According to SevenNet-l3i5 (machine-learned potential), Ga₂ScLaO₆ (space group I4̄2m) has a minimum optical phonon frequency ω_min at the Γ point (imaginary modes negative) of -230.7 cm^-1.
At the MACE-MPA-0 (machine-learned potential) level, ordered Hf₀.₅Zr₀.₅GeO₄ (space group Cm) shows a minimum optical phonon frequency ω_min at the Γ point (imaginary modes negative) of 82.34 cm^-1.